Zn0.875Hg0.125Se/Hg0.4375Zn0.5625S0.9375Se0.0625 heterojunction on a (001) GaAs substrate by HSE06 + SOC → conduction band offset Ec(Hg0.4375Zn0.5625S0.9375Se0.0625) − Ec(Hg0.125Zn0.875Se) -0.586 eV, valence band offset Ev(Hg0.125Zn0.875Se) − Ev(Hg0.4375Zn0.5625S0.9375Se0.0625) 0.397 eV, calculated energy gap of Zn0.875Hg0.125Se 1.847 eV, calculated energy gap of Hg0.4375Zn0.5625S0.9375Se0.0625 1.658 eV
Ga0.5625Al0.4375As/Al0.5625Ga0.4375As0.6875P0.3125 heterojunction on a (001) GaAs substrate by HSE06 + SOC → conduction band offset Ec(Al0.5625Ga0.4375As0.6875P0.3125) − Ec(Al0.4375Ga0.5625As) -0.202 eV, valence band offset Ev(Al0.4375Ga0.5625As) − Ev(Al0.5625Ga0.4375As0.6875P0.3125) 0.177 eV, calculated energy gap of Ga0.5625Al0.4375As 1.916 eV, calculated energy gap of Al0.5625Ga0.4375As0.6875P0.3125 1.890 eV
β-Ga1.75Al0.25O3/β-Al0.75In0.5Ga0.75O3 heterojunction on a (010) β-Ga2O3 substrate by a dielectric-dependent hybrid + SOC → conduction band offset Ec(β-Al0.75In0.5Ga0.75O3) − Ec(β-Ga1.75Al0.25O3) -0.264 eV, calculated energy gap of β-Ga1.75Al0.25O3 5.240 eV, calculated energy gap of β-Al0.75In0.5Ga0.75O3 4.960 eV
PbTi0.25Hf0.75O3/Pb0.5Sr0.5SnO3 heterojunction on a (001) PbTi0.25Hf0.75O3 substrate by a dielectric-dependent hybrid + SOC (remark: this method failed a lab check: barrier for electrons) → conduction band offset Ec(Sr0.5Pb0.5SnO3) − Ec(PbHf0.75Ti0.25O3) -0.524 eV
AlP0.8125As0.1875/Cd0.375Zn0.625S heterojunction on a (110) Al0.3125Ga0.6875P substrate by HSE06 + SOC (remark: this method failed a lab check: barrier for electrons) → conduction band offset Ec(Zn0.625Cd0.375S) − Ec(AlAs0.1875P0.8125) -0.023 eV
Ga0.75Al0.25As/InP0.875As0.125 heterojunction on a (001) In0.3125Ga0.6875As substrate by HSE06 + SOC → conduction band offset Ec(InAs0.125P0.875) − Ec(Al0.25Ga0.75As) -0.273 eV, valence band offset Ev(Al0.25Ga0.75As) − Ev(InAs0.125P0.875) 0.242 eV, calculated energy gap of Ga0.75Al0.25As 1.285 eV, calculated energy gap of InP0.875As0.125 1.254 eV
Ga0.6875In0.3125N/GaN heterojunction on a (0001) ZnO substrate by HSE06 + SOC → conduction band offset Ec(GaN) − Ec(In0.3125Ga0.6875N) 0.746 eV, calculated energy gap of Ga0.6875In0.3125N 1.977 eV, calculated energy gap of GaN 3.036 eV
In0.0625Al0.9375As0.6875Sb0.3125/Hg0.0625Zn0.9375S0.125Te0.875 on CdS0.625Se0.375(110) by HSE06 + SOC (remark: this method failed a lab check: barrier for electrons) → conduction band offset Ec(Hg0.0625Zn0.9375S0.125Te0.875) − Ec(In0.0625Al0.9375As0.6875Sb0.3125) 0.113 eV
Y0.5Bi0.5Sc0.75In0.25O3/LaIn0.5Al0.5O3 heterojunction on a (001) Y0.5Bi0.5Sc0.75In0.25O3 substrate by a dielectric-dependent hybrid + SOC (remark: this method failed a lab check: barrier for electrons) → conduction band offset Ec(LaAl0.5In0.5O3) − Ec(Y0.5Bi0.5Sc0.75In0.25O3) 1.168 eV
Zn0.4375Hg0.5625S/Cd0.625Zn0.375S heterojunction on a (001) GaAs substrate by HSE06 + SOC → conduction band offset Ec(Zn0.375Cd0.625S) − Ec(Hg0.5625Zn0.4375S) 0.646 eV, valence band offset Ev(Hg0.5625Zn0.4375S) − Ev(Zn0.375Cd0.625S) 0.382 eV, calculated energy gap of Zn0.4375Hg0.5625S 1.402 eV, calculated energy gap of Cd0.625Zn0.375S 2.430 eV
β-Ga2O3/β-Al0.25In0.25Ga1.5O3 heterojunction on a (010) β-Al0.25In0.25Ga1.5O3 substrate by a dielectric-dependent hybrid + SOC → conduction band offset Ec(β-Al0.25In0.25Ga1.5O3) − Ec(β-Ga2O3) 0.024 eV, calculated energy gap of β-Ga2O3 4.925 eV, calculated energy gap of β-Al0.25In0.25Ga1.5O3 4.944 eV
ZnSe/Hg0.0625Zn0.9375S0.3125Se0.6875 heterojunction on a (110) ZnSe substrate by HSE06 + SOC → conduction band offset Ec(Hg0.0625Zn0.9375S0.3125Se0.6875) − Ec(ZnSe) -0.182 eV, valence band offset Ev(ZnSe) − Ev(Hg0.0625Zn0.9375S0.3125Se0.6875) 0.054 eV, calculated energy gap of ZnSe 2.323 eV, calculated energy gap of Hg0.0625Zn0.9375S0.3125Se0.6875 2.196 eV
LaAlO3/Sr0.5Ba0.5GeO3 heterojunction on a (001) LaAlO3 substrate by a dielectric-dependent hybrid + SOC (remark: this method failed a lab check: barrier for electrons) → conduction band offset Ec(Ba0.5Sr0.5GeO3) − Ec(LaAlO3) -3.679 eV
AlAs0.3125P0.6875/GaP on AlAs0.3125P0.6875(001) by HSE06 + SOC → conduction band offset Ec(GaP) − Ec(AlAs0.3125P0.6875) 0.340 eV, valence band offset Ev(AlAs0.3125P0.6875) − Ev(GaP) -0.471 eV, calculated energy gap of AlAs0.3125P0.6875 2.094 eV, calculated energy gap of GaP 1.963 eV
Sn0.03125Si0.96875/Ge0.75Si0.25 heterojunction on a (110) Ge0.75Si0.25 substrate by HSE06 + SOC → conduction band offset Ec(Si0.25Ge0.75) − Ec(Si0.96875Sn0.03125) 0.429 eV, valence band offset Ev(Si0.96875Sn0.03125) − Ev(Si0.25Ge0.75) -0.374 eV, calculated energy gap of Sn0.03125Si0.96875 0.888 eV, calculated energy gap of Ge0.75Si0.25 0.943 eV
Ge0.25Si0.75/Ge0.5625Si0.4375 heterojunction on a (001) Si0.5Ge0.5 substrate by HSE06 + SOC → conduction band offset Ec(Si0.4375Ge0.5625) − Ec(Si0.75Ge0.25) 0.304 eV, valence band offset Ev(Si0.75Ge0.25) − Ev(Si0.4375Ge0.5625) -0.207 eV, calculated energy gap of Ge0.25Si0.75 0.869 eV, calculated energy gap of Ge0.5625Si0.4375 0.966 eV
GaN/In0.1875Al0.0625Ga0.75N on ZnO(0001) by HSE06 + SOC → conduction band offset Ec(In0.1875Al0.0625Ga0.75N) − Ec(GaN) -0.350 eV, calculated energy gap of GaN 3.036 eV, calculated energy gap of In0.1875Al0.0625Ga0.75N 2.619 eV
MgTe0.5625S0.4375/Al0.9375In0.0625Sb heterojunction on a (110) GaSb substrate by HSE06 + SOC (remark: this method failed a lab check: barrier for electrons) → conduction band offset Ec(In0.0625Al0.9375Sb) − Ec(MgS0.4375Te0.5625) 0.107 eV
β-Al0.5In0.25Ga1.25O3/β-In0.5Al1.5O3 heterojunction on a (−201) β-Al0.5In0.25Ga1.25O3 substrate by a dielectric-dependent hybrid + SOC → conduction band offset Ec(β-In0.5Al1.5O3) − Ec(β-Al0.5In0.25Ga1.25O3) 0.739 eV, calculated energy gap of β-Al0.5In0.25Ga1.25O3 5.127 eV, calculated energy gap of β-In0.5Al1.5O3 6.099 eV
In0.6875Al0.3125As0.6875Sb0.3125/In0.8125Al0.1875As0.8125Sb0.1875 heterojunction on a (001) InAs substrate by HSE06 + SOC → conduction band offset Ec(In0.8125Al0.1875As0.8125Sb0.1875) − Ec(In0.6875Al0.3125As0.6875Sb0.3125) -0.234 eV, valence band offset Ev(In0.6875Al0.3125As0.6875Sb0.3125) − Ev(In0.8125Al0.1875As0.8125Sb0.1875) 0.074 eV, calculated energy gap of In0.6875Al0.3125As0.6875Sb0.3125 0.635 eV, calculated energy gap of In0.8125Al0.1875As0.8125Sb0.1875 0.475 eV
Sr0.5Pb0.5TiO3/NaNbO3 on KTa0.5Nb0.5O3(001) by a dielectric-dependent hybrid + SOC (remark: this method failed a lab check: barrier for electrons) → conduction band offset Ec(NaNbO3) − Ec(Sr0.5Pb0.5TiO3) -0.349 eV
GaP0.9375As0.0625/Ga0.75In0.25P heterojunction on a (001) GaP0.9375As0.0625 substrate by HSE06 + SOC → conduction band offset Ec(In0.25Ga0.75P) − Ec(GaAs0.0625P0.9375) -0.055 eV, valence band offset Ev(GaAs0.0625P0.9375) − Ev(In0.25Ga0.75P) -0.075 eV, calculated energy gap of GaP0.9375As0.0625 2.181 eV, calculated energy gap of Ga0.75In0.25P 2.050 eV
SrZr0.25Sn0.75O3/Sr0.5Pb0.5Zr0.5Ti0.5O3 on Sr0.5Pb0.5Zr0.5Ti0.5O3(001) by a dielectric-dependent hybrid + SOC (remark: this method failed a lab check: barrier for electrons) → conduction band offset Ec(Sr0.5Pb0.5Zr0.5Ti0.5O3) − Ec(SrZr0.25Sn0.75O3) -0.631 eV
Ga0.9375Al0.0625Sb/Ga0.25Al0.75Sb heterojunction on a (001) Al0.6875Ga0.3125Sb substrate by HSE06 + SOC → conduction band offset Ec(Al0.75Ga0.25Sb) − Ec(Al0.0625Ga0.9375Sb) 0.501 eV, valence band offset Ev(Al0.0625Ga0.9375Sb) − Ev(Al0.75Ga0.25Sb) 0.344 eV, calculated energy gap of Ga0.9375Al0.0625Sb 0.566 eV, calculated energy gap of Ga0.25Al0.75Sb 1.411 eV